Simulation summary

formula, symmetry, theory, result
tetragonal MnIr₈, "I4/mmm, tetragonal", r²SCAN, smallest iridium–iridium separation d_min 2.69 Å; minimum Mn–Ir interatomic distance 2.70 Å
orthorhombic Sr₃Sn₂S₇, "Pbam, orthorhombic", r²SCAN, minimum Sn–S interatomic distance 2.40 Å; minimum Sr–S interatomic distance 3.01 Å
triclinic C₂₄H₂₀Br₂O₆, "P1̄, triclinic", r²SCAN+rVV10, minimum C–H interatomic distance 1.08 Å; minimum C–O interatomic distance 1.21 Å; smallest carbon–carbon separation d_min 1.38 Å; minimum C–Br interatomic distance 1.89 Å
cubic MgHfRhIr, "F4̄3m, cubic", r²SCAN, minimum Hf–Rh interatomic distance 2.75 Å; minimum Mg–Ir interatomic distance 2.75 Å; minimum Mg–Rh interatomic distance 2.75 Å
trigonal La₃PS₂, "P3̄m1, trigonal", r²SCAN+rVV10, minimum La–S interatomic distance 2.94 Å; minimum La–P interatomic distance 2.95 Å
orthorhombic Sc₅IrAu₂, "Pbam, orthorhombic", r²SCAN, minimum Sc–Ir interatomic distance 2.54 Å; minimum Sc–Au interatomic distance 2.71 Å
monoclinic Ta₂NiSe₄S₂, "C2/m, monoclinic", r²SCAN+rVV10, minimum Ni–S interatomic distance 2.18 Å; minimum Ni–Se interatomic distance 2.33 Å; minimum Ta–S interatomic distance 2.47 Å; minimum Ta–Se interatomic distance 2.61 Å
K2Ga2As3, P21/c, r²SCAN+rVV10, minimum Ga–As interatomic distance 2.44 Å; minimum K–As interatomic distance 3.14 Å; minimum K–Ga interatomic distance 3.24 Å
LiNpCu2P2, P-3m1, r²SCAN, minimum Cu–P interatomic distance 2.35 Å; minimum Li–Cu interatomic distance 2.54 Å; minimum Np–P interatomic distance 2.91 Å
MgVSiO5, Cc, r²SCAN+U, minimum Si–O interatomic distance 1.62 Å; minimum V–O interatomic distance 1.69 Å; minimum Mg–O interatomic distance 2.07 Å
Y2AuIn8, P4/mmm, r²SCAN, minimum Au–In interatomic distance 2.84 Å; smallest indium–indium separation d_min 3.17 Å; minimum Y–In interatomic distance 3.24 Å
Pd2PtAg5, Pbam, r²SCAN, minimum Pd–Ag interatomic distance 2.81 Å; minimum Pt–Ag interatomic distance 2.82 Å
VF3, C2/c, r²SCAN+U, minimum V–F interatomic distance 1.92 Å
triclinic C₂₄H₃₆F₃NO₂, "P1, triclinic", r²SCAN+rVV10, minimum H–O interatomic distance 0.97 Å; minimum C–H interatomic distance 1.08 Å; minimum C–F interatomic distance 1.35 Å; smallest carbon–carbon separation d_min 1.39 Å; minimum C–O interatomic distance 1.42 Å; minimum C–N interatomic distance 1.44 Å
monoclinic Na₂Cr₃Cl₈, "C2/m, monoclinic", r²SCAN+U+rVV10, minimum Cr–Cl interatomic distance 2.39 Å; minimum Na–Cl interatomic distance 2.76 Å
BaAuTeF, P4/nmm, r²SCAN+rVV10, minimum Ba–F interatomic distance 2.67 Å; minimum Au–Te interatomic distance 2.85 Å
C11H8Cl2CuN2O, P-1, r²SCAN+rVV10, minimum H–C interatomic distance 1.08 Å; minimum C–O interatomic distance 1.22 Å; minimum N–C interatomic distance 1.33 Å; minimum N–Cu interatomic distance 2.01 Å; minimum Cu–Cl interatomic distance 2.27 Å
monoclinic Hf₂ON₂, "P2/c, monoclinic", r²SCAN, minimum Hf–N interatomic distance 2.05 Å; minimum Hf–O interatomic distance 2.11 Å
tetragonal ordered Sn₀.₅Si₀.₅Se₂, "P4̄2c, tetragonal", r²SCAN+rVV10, minimum Si–Se interatomic distance 2.28 Å; minimum Sn–Se interatomic distance 2.56 Å
monoclinic Zr₆RuIr₅, "P2/m, monoclinic", r²SCAN, minimum Zr–Ir interatomic distance 2.74 Å; minimum Zr–Ru interatomic distance 2.85 Å
orthorhombic Ti₂MnRh₅, "Pbam, orthorhombic", r²SCAN, minimum Mn–Rh interatomic distance 2.58 Å; minimum Ti–Rh interatomic distance 2.61 Å
tetragonal TiMnCo₂Rh₂Al₂, "P4̄m2, tetragonal", r²SCAN, minimum Co–Al interatomic distance 2.56 Å; minimum Mn–Co interatomic distance 2.56 Å; minimum Rh–Al interatomic distance 2.56 Å; minimum Ti–Rh interatomic distance 2.56 Å
tetragonal CePt₂GaSi, "P4/nmm, tetragonal", r²SCAN, minimum Pt–Si interatomic distance 2.36 Å; minimum Pt–Ga interatomic distance 2.57 Å; minimum Ce–Pt interatomic distance 3.20 Å
monoclinic Ag₂CuF₆, "P2₁/c, monoclinic", r²SCAN+U, minimum Cu–F interatomic distance 1.90 Å; minimum Ag–F interatomic distance 2.09 Å
orthorhombic CaPdGa, "Pnma, orthorhombic", r²SCAN, minimum Pd–Ga interatomic distance 2.60 Å; minimum Ca–Pd interatomic distance 3.00 Å
monoclinic C₁₀H₁₇N₅O₅, "P2₁, monoclinic", r²SCAN+rVV10, minimum H–O interatomic distance 0.97 Å; minimum H–N interatomic distance 1.02 Å; minimum C–H interatomic distance 1.08 Å; minimum C–O interatomic distance 1.24 Å; minimum C–N interatomic distance 1.32 Å; smallest carbon–carbon separation d_min 1.37 Å
Tl2LaPuS4, P2/m, r²SCAN+rVV10, minimum Pu–S interatomic distance 2.81 Å; minimum La–S interatomic distance 2.88 Å; minimum Tl–S interatomic distance 3.21 Å
orthorhombic Na₂Li₃FeO₄, "Pnnm, orthorhombic", r²SCAN+U, minimum Li–O interatomic distance 1.86 Å; minimum Fe–O interatomic distance 1.87 Å; minimum Na–O interatomic distance 2.40 Å
triclinic Cr₄Al₈Si₃, "P1̄, triclinic", r²SCAN, minimum Cr–Si interatomic distance 2.27 Å; minimum Cr–Al interatomic distance 2.42 Å; minimum Al–Si interatomic distance 2.50 Å
rhombohedral Cm₄Si₃S₁₂, "R3c, rhombohedral", r²SCAN, minimum Si–S interatomic distance 2.11 Å; closest curium–sulfur separation 2.83 Å
orthorhombic TiCu₂Zn₄, "Cmmm, orthorhombic", r²SCAN, smallest copper–copper separation d_min 2.36 Å; minimum Cu–Zn interatomic distance 2.48 Å; smallest titanium–titanium separation d_min 2.75 Å
monoclinic K₃CeNp₂O₉, "Cm, monoclinic", r²SCAN, minimum Np–O interatomic distance 2.00 Å; minimum Ce–O interatomic distance 2.16 Å; minimum K–O interatomic distance 2.96 Å